Calculated properties

Within r2SCAN meta-GGA, orthorhombic Cu4Y3Ge4 [Immm] is found to have a phonon energy below which half of the resistivity at 77 K lies of 14 meV.

orthorhombic Al2Ru3B2 [Cmmm] was studied in r2SCAN meta-GGA, where its phonon energy below which half of the resistivity at 77 K lies equals 13 meV.

Within r2SCAN meta-GGA, CaPdCd [Pnma] is found to have a phonon energy below which half of the resistivity at 77 K lies of 9.2 meV.

tetragonal Sc5Sb4Te [I4/m] was studied in r2SCAN meta-GGA, where its phonon energy below which half of the resistivity at 77 K lies equals 16 meV.

cubic Cu3Ni [Pm-3m] was studied in r2SCAN meta-GGA, where its phonon energy below which half of the resistivity at 77 K lies equals 18 meV.

Within r2SCAN meta-GGA, OsB2 [P63/mmc] is found to have a phonon energy below which half of the resistivity at 77 K lies of 16 meV.

Within r2SCAN meta-GGA, orthorhombic AlMgSi [Pnma] is found to have a phonon energy below which half of the resistivity at 77 K lies of 16 meV.

tetragonal hafnium silicon selenide [P4/nmm] was studied in r2SCAN meta-GGA, where its phonon energy below which half of the resistivity at 77 K lies equals 13 meV.